Compound; Space group; System; Method; Remark; Result
wurtzite AlN; P63mc; Al on N's site, net spin 3 μB at charge +1 and 2 μB at charge 0; DD-r²SCAN; such values missed their lab check; "photon energy of vertical emission on electron capture at charge +1, if radiative 1.80 eV; vertical photoionization energy for electron emission from charge state 0 3.43 eV; vertical transition energy for radiative hole capture, initial charge state 0 3.22 eV; vertical optical transition energy for hole ionization at q = +1 4.85 eV"
hexagonal lanthanum oxide; P-3m1; vanadium at the La position, total magnetic moment 3 μB for q = -1 and 4 μB for q = -2, metastable configuration at q = -1; HISS; "it has rearranged away from the named sites; the host also self-traps holes; such values missed their lab check"; vertical transition energy for radiative hole capture, initial charge state -2 4.14 eV
disilicon dinitride oxide; Cmc2_1; B at the Si position (B_Si), spin-polarized, total moment 1 μB at charge state 0 and 0 μB at charge state -1; DFT (r2SCAN); such energies were too low in their lab check; "photon energy of vertical emission on electron capture at charge 0, if radiative 4.42 eV; vertical optical transition energy for hole ionization at q = 0 1.20 eV"
4H-silicon carbide; -; defect pair of P at the Si position and a vacant C site (P_Si–Va_C), hexagonal (h) Si site and quasicubic (k) C site, spin moment 0 μB (q = +3) and 1 μB (q = +2), metastable at q = +2; DFT (r2SCAN); "the pair isn't bound at some charges; such energies were too low in their lab check"; "photon energy of vertical emission on electron capture at charge +3, if radiative 1.92 eV; vertical optical transition energy for hole ionization at q = +3 0.69 eV"
alpha-alumina; R-3c; defect pair of Mg at the Al position and a vacant O site (Mg_Al–Va_O), spin-polarized, total moment 0 μB at charge state +1 and 1 μB at charge state 0; hybrid DFT (HSE06); such energies were too low in their lab check; "photon energy of vertical emission on electron capture at charge +1, if radiative 2.62 eV; vertical photoionization energy for electron emission from charge state 0 5.77 eV; vertical transition energy for radiative hole capture, initial charge state 0 2.35 eV; vertical optical transition energy for hole ionization at q = +1 5.50 eV"
cubic gallium arsenide; -; defect pair of S at the As position and a vacant As site (S_As–Va_As), spin-polarized, total moment 0 μB at charge state +2 and 1 μB at charge state +1; HISS; "one charge is never the lowest (negative U); the pair isn't bound at some charges; such values missed their lab check"; "photon energy of vertical emission on electron capture at charge +2, if radiative 0.32 eV; vertical photoionization energy for electron emission from charge state +1 1.50 eV; vertical transition energy for radiative hole capture, initial charge state +1 0.21 eV; vertical optical transition energy for hole ionization at q = +2 1.39 eV"
monoclinic zirconia; P2_1/c; Y at the Zr position (Y_Zr), total magnetic moment 2 μB for q = +1 and 1 μB for q = 0, metastable configuration at q = +1; DD-r²SCAN; "the same atoms are lower as another defect; such values missed their lab check"; photon energy of vertical emission on electron capture at charge +1, if radiative 4.05 eV
monoclinic hafnium oxide; P2_1/c; Ni interstitial (Ni_i), spin-polarized, total moment 0 μB at charge state +2 and 1 μB at charge state +1; DFT (r2SCAN); such energies were too low in their lab check; "photon energy of vertical emission on electron capture at charge +2, if radiative 1.32 eV; vertical photoionization energy for electron emission from charge state +1 3.69 eV"